Calculated properties

| crystal | system | theory | remark | shortest bond length Zr-O [Å] | longest bond length Zr-O [Å] | bond length Zr-H [Å] |
|---|---|---|---|---|---|---|
| hydroxylated monoclinic ZrO2(-111), with 4.5 bridging OH per nm² | surface Zr atom (bonded to 7 O and H; 1.2 Å below the adsorbate-free surface's top heavy atom) beside intact adsorbed SiH2(NHtBu)2, coverage 0.75 per nm² | r2SCAN+rVV10 | a bond of the surface opens | 2.10 | 2.36 | 2.26 |